With r2SCAN, we obtain for the 151Eu Mössbauer spectrum of NaEuAg2In4 (Amm2) a europium isomer shift referenced to EuF3 of -9.8 mm/s, a Eu Mössbauer quadrupole coupling constant e²qQ of 8.95 mm/s, an EFG V_zz (Eu) of 7.12 ×10²¹ V/m² and an EFG asymmetry parameter η at the Eu site of 0.14.
With r2SCAN, we obtain for Zn5Ga4Al (Pmmn) a zinc 3d occupation number per atom of 9.9, a centroid of the occupied Zn 3d PDOS (E_F = 0) of -7.98 eV, a gallium 4s occupation number per atom of 1.5, a centroid of the occupied Ga 4s PDOS (E_F = 0) of -6.08 eV, a gallium 4p occupation number per atom of 2.6 and a centroid of the occupied Ga 4p PDOS (E_F = 0) of -3.91 eV.
Calculations on C8H10Br2CdN6O2 (P-1) with r²SCAN+rVV10 yield a ⟨V_Bader⟩(Cd) of 18.3 Å³, a ⟨V_Bader⟩(C) of 7.8 Å³, a ⟨V_Bader⟩(O) of 17.2 Å³, a ⟨V_Bader⟩(N) of 14.5 Å³, a ⟨V_Bader⟩(H) of 4.2 Å³ and a ⟨V_Bader⟩(Br) of 40.8 Å³.
With r²SCAN+U+rVV10, we obtain for CeVCl6 (C2/m) a nearest-neighbour bond length d(V–Cl) of 2.38 Å and a nearest-neighbour bond length d(Ce–Cl) of 2.73 Å.
With r2SCAN, we obtain for Y3RhPd2 (Cmmm) a 450 nm reflectance of 38 %, a 550 nm reflectance of 44 %, a 633 nm reflectance of 56 % and a 650 nm reflectance of 58 %.
Calculations on ScZr2TaC4 (P2/m) with r2SCAN yield a magnitude of e²qQ/h at the Ta site of 627 MHz and a highest Ta NQR frequency of 129 MHz.
Calculations on Sr2NiZn3Ge4 (P-4m2) with r2SCAN yield a plasma frequency of 4.75 eV, an rms Fermi velocity ⟨v_F²⟩^(1/2) of 6.58 ×10⁵ m/s, a ρ_0 × λ of 15.7 ×10⁻¹⁶ Ω m², a minimum plasma frequency of 3.00 eV, a largest intraband plasma frequency of 5.41 eV and a product of resistivity and electron mean free path along the most favourable axis of 12.2 ×10⁻¹⁶ Ω m².
With r2SCAN, we obtain for Ni4CuSb (C2/m) an average Ni Bader charge of -0.08 e, an average Cu Bader charge of 0.02 e and an average Sb Bader charge of 0.30 e.